Computed values

compound, symmetry, system, method, mean distance from C to 2 W neighbours (for the defect's C) [Å]
2H-tungsten disulphide, P63/mmc, "(Mo_W–C_S) defect complex, 2H polytype, at the measured lattice, charge 0, Cs symmetry", RPBE, 2.026